DFT results

formula; space group; case; functional; hole mass (harmonic mean over directions) [m_e]
C16H11ClO; P1, #1; +0.5% biaxial strain in the (001) plane; r²SCAN+D3(BJ)-ATM; 2.780